Simulation summary

According to RPBE//rev-vdW-DF2, breakdown of Ir(CH₂CHCH₂)(CH₂CHCH) already adsorbed on iridium (100) into Ir(CH₂CHCH₂)* and CH₂CHCH* has an activation energy (Ea) relative to the adsorbed reactant state of 0.36 eV.

At the GGA-PBEsol level, one adsorbed Ta atom on a (111)-oriented Pt substrate compressed by 3% along both in-plane directions (remark: not checked against measurements) shows an adatom migration barrier for hopping in the most favourable direction of 0.091 eV.

According to DFT-LDA, In-doped layered hexagonal GaN (16.7% of cation sites, layers held flat) (Ga₄₀In₈N₄₈ SQS supercell, one configuration, coherent with wurtzite (0001) at +3% biaxial strain) (remark: not checked against measurements) has an energy relative to the wurtzite film of 413.1 meV per formula unit.

At the r²SCAN level, C on O's site next to P on Si's site in alpha-quartz SiO2 (space group P3221) (net spin 0 μB at charge +3 and 1 μB at charge +2) (remark: one charge is never the lowest (negative U); the pair isn't bound at some charges; an unsure charge correction; such values missed their lab check) shows an E(q = +3, Req of q = +2) − E(q = +3, Req of q = +3) of 1.62 eV and an E(q = +2, Req of q = +3) − E(q = +2, Req of q = +2) of 2.76 eV.

At the r2SCAN with semicore states level, a Zn atom (bonded to 4 O at 1.87 to 2.23 Å) in amorphous In-Zn oxide (In:Zn = 1:2) (defect-free, quenched sample 7) (remark: such values missed their lab check; a learned potential made the glass; the sign means little, as η is near 1) shows a nuclear quadrupole coupling constant C_Q of ⁶⁷Zn of -31.8 MHz.

At the r2SCAN+rVV10 level, a slab model of the monoclinic Hf₀.₅Zr₀.₅O₂ (010) surface (P21/c, free-standing, 5 cation layers) (Hf and Zr ordered on alternating planes, unpassivated) (remark: not checked against measurements) shows a surface stress f along the 5.11 Å cell axis (f > 0 for tension) of 0.31 N/m and a τ⊥ (surface stress normal to the 5.11 Å cell edge, tension positive) of 4.89 N/m.

At the optB88-vdW//rev-vdW-DF2 level, the reaction Al(CH₃)₃Cl* → Al(CH₃)₃* + Cl* on Al-terminated D023-ZrAl₃(110) (remark: this method puts whole depositions too far uphill) shows a ΔE_rxn (species adsorbed separately) of -0.55 eV.

According to r²SCAN, an O atom (bonded to 1 In and 2 Ga; 3.40 Å from the defect) at an O vacancy (charge 0; the missing O was bonded to 3 In; nearest metals In at 1.9 Å, In at 2.0 Å, In at 2.6 Å, Ga at 2.7 Å and Ga at 3.2 Å) in amorphous multicomponent oxide with In, Ga and Zn cations in a mole ratio of 2:1:3 (remark: not checked against measurements; a learned potential made the glass; with the core hole its sign may differ) has an O 1s BE shift (initial state only) vs. mean O BE of the defect-free film of -0.07 eV and an initial-state O 1s core-level binding energy shift relative to the same atom in the defect-free structure of 0.04 eV.

According to PBEsol on HSE06 geometries, Pt on Zr's site in monoclinic ZrO2 (space group P21/c) (charge +2, spin 1, about C1 symmetry, nucleus: Zr with 7 O at 2.06 to 2.26 Å, 4.33 Å from the atom with the most spin) (remark: hardly checked against measurements for such a metal; a lower, rearranged state exists; the isotropic part lacks core polarization) has a ⁹¹Zr dipolar hyperfine term T (A∥ = a_iso + 2T) of -0.84 MHz.

According to TASK on r2SCAN+rVV10 geometries, a short-circuited CoSi₂(001)/Hf₀.₅Zr₀.₅O₂(001)/CoSi₂(001) capacitor with a ferroelectric Pca2_1 film and Si-terminated electrodes (8 cation planes thick, ordered alloy, fluorite-type CoSi2 strained to fit the film, abrupt single-domain model, polarization counted from cubic fluorite, with 1 O removed for each outermost cation at its top interface, polarized away from the top interface) (remark: not checked against measurements; the electrode is strained by up to 5.1%) has an electron barrier shift ΔΦe at the upper interface (nonstoichiometric minus stoichiometric) of -0.04 eV.

At the rev-vdW-DF2 level, a parallel-oriented WS₂ bilayer during a lateral shift of its top layer from AbA BcB to AbA CaC stacking (registry given bottom first, anions in caps) (remark: not checked against measurements; this method probably binds layers somewhat too strongly) shows an Eb of 22.25 meV/Å², a sliding barrier ΔE of 15.34 meV per unit cell and a sliding energy barrier per unit area of 1.762 meV/Å².

At the harmonic transition-state theory on rev-vdW-DF2 level, the reaction H2* → 2 H* on Si-terminated C54-TiSi2(111) precovered with 10.3 Cl per nm² (slab area 1.36 × 10⁻¹⁴ cm² per cell) (remark: this method missed its lab check on clean surfaces' barriers; the surface itself rearranges; the layer rearranges into a lower form than its reference; an adsorbed state may be short-lived; the layer has a lower arrangement that the search missed; the barrier may be far too high, as the path may not begin at the reactant's lowest pose; counts from the reactant's rearranged layer; the top may be too high, as its layer is in a higher form than the reactant's; may include a further rebuilding of the surface) shows a log10 k_fwd (s⁻¹) at 200 °C of 5.5, a log10 k_fwd (s⁻¹) at 300 °C of 6.2 and a log10 k_fwd (s⁻¹) at 400 °C of 6.7.

According to r2SCAN on HSE06 geometries, a defect pair of Li in an interstitial position and an Y atom occupying a Hf lattice site in monoclinic HfO₂ (charge -1, spin 1/2, about C1 symmetry, nucleus: Y with 7 O at 2.16 to 2.33 Å, part of the defect, 3.51 Å from the atom with the most spin) (remark: hardly checked against measurements for such a metal; this charge is never the stable one; the isotropic part lacks core polarization) has an isotropic HFCC of ⁸⁹Y of 0.25 MHz and a ⁸⁹Y dipolar hyperfine coupling constant T (A∥ = A_iso + 2T) of -0.06 MHz.

According to r²SCAN, BAs (space group F4̄3m, No. 216) (stretched equally in all directions within (100), thickness unconstrained) (remark: not checked against measurements) has a biaxial σ_ideal (true stress, first peak) of 30.1 GPa, an in-plane equibiaxial strain ΔL/L0 at the stress peak of 24 % and a theoretical strength as a fraction of the biaxial elastic modulus of 0.093.

According to r2SCAN on HSE06 geometries, a Mn atom occupying a Si lattice site in sinoite (Si₂N₂O) (charge 0, spin 3/2, about C1 symmetry, nucleus: Mn with 1 O at 1.77 Å and 3 N at 1.81 to 1.84 Å, part of the defect and with the most spin) (remark: not checked against measurements; the sign means little, as η is near 1) has an e²Qq/h (⁵⁵Mn) of -72.8 MHz.

At the DD-RSH-CAM level, a Bi atom occupying a Se lattice site in antimonselite (Sb₂Se₃) (Wyckoff position 4c, coordinated by 3 Sb at an average distance of 2.87 Å) (remark: spin-orbit coupling matters here, and is left out; a lower state may be missing; this method missed its lab check) shows a (1+/1-) transition level above the valence band of 0.82 eV and a (1+/1-) transition level below the conduction band of 0.55 eV.

At the PBEsol on HSE06 geometries level, B on Si's site next to Si on Hf's site in HfSiO4 (space group I41/amd) (charge -2, spin 1/2, about Cs symmetry, nucleus: O with 2 Si at 1.63 to 1.80 Å and 1 Hf at 2.38 Å, 1.8 Å from the atom with the most spin) shows a ¹⁷O isotropic hyperfine coupling constant of -109 MHz, an axial component of the ¹⁷O hyperfine tensor, (A∥ − A_iso)/2 of -6.68 MHz, an oxygen-17 quadrupole coupling constant (QCC) of -4.13 MHz and a spin density integrated over the atom's Voronoi cell of 0.053 electrons.

At the r2SCAN-D4//ωB97X-D3(BJ) level, an intermediate of the gas-phase ligand exchange Rh(CH2CHCH2)3 + Al(N(CH3)2)3 → Rh(CH2CHCH2)2(N(CH3)2) + Al(CH2CHCH2)(N(CH3)2)2 (spin singlet, original and newly formed bonds coexisting) (remark: not checked against measurements) shows an enthalpy at 298 K with respect to the infinitely separated reactants of -33.4 kJ/mol.

According to PBEsol on HSE06 geometries, a defect pair of Cu in an interstitial position and a Ga atom occupying an Al lattice site in α-Al₂O₃ (charge 0, spin 1/2, about C3 symmetry, nucleus: Al with 6 O at 1.84 to 1.99 Å, 3.35 Å from the atom with the most spin, mean of 3 alike) (remark: this charge is never the stable one; the sign means little, as η is near 1) has a ²⁷Al nuclear quadrupole coupling constant (NQCC) of -2.48 MHz.

According to harmonic transition-state theory on RPBE//rev-vdW-DF2, the reaction Ru(cymene)(tmm)* + O* → Ru(cyclo[C(CH(CH3)2)CHCHC(CH2)CHCH])(tmm)* + OH* on Ru(0001) precovered with 5.0 O per nm² (1.59 nm² cell, cymene: p-cymene, tmm: trimethylenemethane) (remark: may be too fast, as any rise to the separated fragments isn't counted) has a log10 of the forward rate constant in s⁻¹ at 200 °C, per site at unit coverages of 2.0, a log10 of the forward rate constant in s⁻¹ at 300 °C, per site at unit coverages of 4.0 and a log10 of the forward rate constant in s⁻¹ at 400 °C, per site at unit coverages of 5.4.

At the DD-RSH-CAM level, a vanadium atom occupying a Ti lattice site in rhombohedral BaTiO₃ shows a closest vanadium–oxygen distance, charge state +1 of 1.69 Å, an off-center distance of the V dopant, charge state +1 of 0.05 Å, a closest vanadium–oxygen distance, charge state 0 of 1.72 Å, an off-center distance of the V dopant, charge state 0 of 0.03 Å, a closest vanadium–oxygen distance, charge state -1 of 2.00 Å and an off-center distance of the V dopant, charge state -1 of 0.10 Å.

According to DD-PBE0 on HSE06 geometries, an Au substitutional in diamond-cubic Ge (space group Fd3̄m, No. 227) (at the measured lattice, charge -2, spin 1/2, about Cs symmetry, nucleus: Ge with 4 Ge at 2.45 to 2.46 Å, 6.03 Å from the atom with the most spin, mean of 2 alike) (remark: sensitive to the k-mesh) has a spin density integrated over the atom's Voronoi cell of 0.035 electrons.

At the HSE06 on r2SCAN geometries level, substitutional Ti on the Ga site at a perfect basal ⟨a⟩ screw dislocation in GaN (space group P6₃mc, No. 186) (Burgers vector 1/3⟨11-20⟩, line along ⟨11-20⟩, core structure: shuffle set, in the middle of a six-membered ring, one defect per 12.7 Å of line) (remark: the same calculation in r2SCAN missed its lab check in Si) shows a segregation energy to the dislocation for charge state +1, sign chosen so that positive means attraction of 0.56 eV.

At the optB88-vdW//rev-vdW-DF2 level, H loss from cyclo[CH₂CH₂CH₂CH₂CH₂CH₂CHCH]* to the surface, giving cyclo[CH₂CH₂CH₂CHCH₂CH₂CHCH]* + H*, on Rh(100) (remark: not checked against measurements) shows a ΔE_rxn (species adsorbed separately) of 0.18 eV.

According to r2SCAN+rVV10, a shorted capacitor of wurtzite AlN (0001) between Ti-ended TiN(111) electrodes (8 cation planes thick, rock-salt TiN strained to fit the film, abrupt single-domain model, with 1 N added for each outermost cation at its top interface, polarized away from the top interface) (remark: not checked against measurements) has an average out-of-plane polar cation–anion displacement in the bulk of 0.59 Å.

According to ωB97M-V/SMD//B3LYP-D4, the second intermediate in the aqueous cleavage of the Si-O bond of Si((CH2)3NH2)(OH)2-OSiH3 (a cluster model of a low-k film or a silane's monolayer) by acid hydrolysis with H3O⁺ (3 further explicit waters, etchant at 1 mol/L, associative path; at this point: adduct) has a Wiberg index of the scissile Si–O bond to the leaving group of 0.53, an intrinsic atomic orbital partial charge on the central silicon atom of 1.76 e and a net atomic charge of the leaving O from IAO population analysis of -1.05 e.

According to ωB97M-V//ωB97X-D3(BJ), the gas-phase dissociative ionization e⁻ + SeMe(OSiMe3) → Se(OSiMe3) + CH3⁺ + 2 e⁻ (remark: not checked against measurements) has an Eth (thermochemical, 0 K) of 12.29 eV.

According to r²SCAN, a defect pair of H in an interstitial position and a Ti atom occupying a Si lattice site in beta-Si₃N₄ (spin-polarized, total moment 0 μB at charge state +1 and 1 μB at charge state 0, not the lowest-energy structure but a metastable one at charge state 0) (remark: from an extrapolated curve; such barriers missed their lab check, and real ones can be far lower) has an Eb,n (classical, CC diagram, q = +1 before capture) of 1.43 eV.

According to r2SCAN+rVV10, one triplet O2 molecule in non-crystalline GeO₂ (at rest in the deepest energy well of a single cell, centered 2.76 Å from the closest atom of the undisturbed matrix, with a closest O–O contact of 2.87 Å) (remark: a learned potential made the glass; the search can miss sites where the gas takes an electron or reacts) has a highest harmonic vibrational wavenumber of the guest in the rigid glass of 1640 cm-1, a harmonic wavenumber ν̃ of the 2nd highest guest mode in a rigid glass matrix of 130 cm-1, an ω_harm of the guest (3rd highest mode, fixed host) of 100 cm-1, a guest harm. vib. freq. (4th highest, glass fixed) of 90 cm-1 and a guest harm. vib. freq. (5th highest, glass fixed) of 70 cm-1.

At the ωB97M-V//ωB97X-D3(BJ) level, the gas-phase ligand exchange SiH(OCH3)3 + BH3 → SiH2(OCH3)2 + BH2OCH3 shows a transmission coefficient κ (Eckart tunneling, highest TS, 100 °C) of 1, a transmission coefficient κ (Eckart tunneling, highest TS, 200 °C) of 1, a transmission coefficient κ (Eckart tunneling, highest TS, 300 °C) of 1 and a transmission coefficient κ (Eckart tunneling, highest TS, 400 °C) of 1.

At the r2SCAN on r2SCAN+rVV10 geometries level, a C atom (bonded to H and 2 C, and to W of the surface) of intact adsorbed ZrCp(NMe2)3 on W(110) (clean surface) (surface coverage 0.88 nm⁻²) (remark: partly dissociated, with a bond stretched by over 18%) shows an initial-state Bader charge of C (no core hole) of -0.26 e, a Q_Bader of C (final state, incl. core-hole charge) of -1.20 e and an extra electrons in the adsorbate's Bader volumes with the core hole relative to the ground state (overestimate of charge transfer) of 0.88.

According to r²SCAN, a Ga atom (bonded to 4 O; 3.41 Å from the defect) at interstitial H (charge -1; as H on metal; nearest metals Ga at 1.6 Å, Ga at 3.3 Å, Ga at 3.4 Å, Ga at 3.5 Å and Ga at 3.5 Å) in amorphous gallium-zinc oxide (2:1 Ga:Zn) (remark: such values missed their lab check; a learned potential made the glass; usually not the lowest form at this charge) has a ⁷¹Ga quadrupole coupling constant (C_Q) of -24.7 MHz and an electric-field-gradient (EFG) asymmetry η of 0.78.